Calculated properties

Formula	System	Theory	Ionization energy [eV]
Si2N2O (disilicon dinitride oxide)	thin film exposing the (110) face, thickness ≈ 14 Å, Sb substituted for the outermost N	LDA	5.2